[r2SCAN] L21 ScPd2Al(111), outermost layer Sc, subsurface Pd: work function = 2.68 eV
[r2SCAN] AlTi3N2 MAX phase(0001), outermost layer Ti, subsurface N: work function = 4.81 eV